{"compound": "Hf3Zr3CoTe2", "space_group": "P-62m", "method": "r2SCAN+rVV10", "formation energy [eV per atom]": -0.5}
{"compound": "PbBi2Se4", "space_group": "R-3m", "method": "r²SCAN", "electronic permittivity": 16.05}
{"compound": "SrPdAg4", "space_group": "P-6m2", "method": "r²SCAN", "density [g/cm³]": 8.30, "energy above competing phases [meV/atom]": -19, "states at Fermi level [per eV per atom]": 0.28}
{"compound": "Cs2PdBr6", "space_group": "P-3m1", "method": "rev-vdW-DF2", "density [g/cm³]": 4.73, "energy above competing phases [meV/atom]": 48}